Calculated properties

bcc Nb; LDA; compression modulus: 189 GPa; vs experimental value: bulk modulus = 170.2 GPa (300 K)
3R-AgInO2; PBE+D3(BJ); compression modulus: 111 GPa
Ca3In2 [P4/mbm]; r²SCAN; compression modulus: 32 GPa
GaP [I4mm], P = 1.5 GPa; rVV10; compression modulus: 79 GPa; vs experimental value: GaP (zincblende, F-43m) at ambient pressure: bulk modulus = 88.7 GPa